| Formula | Symmetry | Theory | Surface energy σ [J/m²] |
|---|---|---|---|
| tetragonal RuLaGe(001) | P4/nmm, No. 129 | DFT-r2SCAN | 0.42 |